Computed values

Q: What does DFT (r2SCAN) give for Zr4GaSi [I422]?
A: The DOS within ~0.4 eV of E_F is 0.781 states/eV per atom.

Task: estimate the hybrid DFT (HSE06) result for a Fe atom occupying a Cu lattice site in Cu3AsS4 [P-43m] (1 of 12 replaced).
Answer: DOS within ~0.4 eV of E_F 0.103 states/eV per atom, spin polarization around the Fermi energy -5.90 %, cell spin magnetic moment 3.86 Bohr magnetons and max. atomic spin moment m_s 3.491 Bohr magnetons

Q: What does MS2 give for a Ti atom occupying a Hf lattice site (8-fold site) in Hf5Ge3 [P63/mcm] (10% Ti doping)?
A: The DOS within ~0.4 eV of E_F is 0.506 states/eV per atom.

Task: estimate the TM result for a neutral B-on-As antisite (site 1 of 2) in B3N2As [P3m1] (48-atom simulation cell).
Answer: DOS within ~0.4 eV of E_F 0.072 states/eV per atom